crystal; space group; case; method; remark; calculated Eg [eV]; experiment
Na2LiCa6N3Se3; C2/m; +3% biaxial strain in the (100) plane; mBEEF; -; 1.37; -
IrFe4Ti; No. 216; -; r²SCAN; doubtful; 0.00; -
Sc2Pd2Pb; P4/mbm; -3% biaxial strain in the (110) plane; HSE06; -; 0.00; -
Zr4N3; No. 65; (001) plane strained biaxially by +2.4%, remaining dimensions unchanged; r²SCAN; -; 0.00; -
Mo3TaS2Se4Te2; No. 156; -; HSE06+D3(BJ); -; 0.00; -
ordered ZrS1.5Se0.5; No. 42; pressure: 12 GPa; vdW-DF; -; 0.00; -
Al3Ga2PdMg3; No. 189; -; LDA; -; 0.00; -
In4SiS4; No. 9; +2% uniaxial strain parallel to [010]; evGW0@r2SCAN; -; 0.98; -
La2AsSe; No. 59; -; HSE06; -; 0.00; -
matlockite-type CaFCl; -; under biaxial strain of +2.4% in the (001) plane; mBEEF; -; 6.71; -
Sc2Bi2TeSe; P4mm; +2% biaxial strain in the (100) plane, other dimensions held; GGA-PBEsol; -; 0.00; -
SnZnSSe; P3m1; +3% biaxial strain in the (0001) plane; GW (G₀W₀@PBEsol); -; 1.02; -
W12AlNb2; No. 87; shear strain of +1.5% between the [110] and [001] directions; HSE06; -; 0.00; -
Co2YB2; No. 70; in the YIr2B2 lattice; r²SCAN; -; 0.00; -
ordered Hg0.6Cd0.4S; No. 160; -; LAK; -; 0.59; -
NbZrCrN3; No. 107; -; HSE06; -; 0.00; -
Ba6SiGeO2; No. 121; +1.5% uniaxial strain parallel to [110]; r²SCAN; -; 0.21; -
MoTi3HfSe10; No. 156; -; rev-vdW-DF2; -; 0.00; -
PtS2Cl6; No. 2; -; r2SCAN+rVV10; -; 2.06; -
Cu6IrNi; No. 123; under biaxial strain of +1% in the (001) plane; LDA; -; 0.00; -
AlVO4; I41/amd; on the lattice of ScVO4; r²SCAN; -; 2.75; -
C13H12Cl2N2OZn; No. 2; pressure: 2 GPa; vdW-DF-cx; -; 2.17; -
In2NaAgS4; No. 121; -; LDA; -; 0.76; -
Zn2In2S5; R3m; -0.75% biaxial strain in the (11-20) plane; r2SCAN-L; -; 0.31; unstrained Zn2In2S5 (IIIa, R3m): band gap 2.65 eV (77 K, direct, E perpendicular to c, reflection)